Computed values

[r2SCAN+rVV10] YZnAsO [P4/nmm]: volume = 17 Å³ per atom